{"formula": "Pr3PtP2", "sg": "Cmcm, #63", "xc": "DFT-r2SCAN", "energy relative to the most stable decomposition products [meV/atom]": 30, "total density of states (TDOS) at EF [per eV per atom]": 0.38}
{"formula": "HgZnO2", "sg": "R-3m", "xc": "r²SCAN+rVV10", "calculated Eg^dir [eV]": 1.07}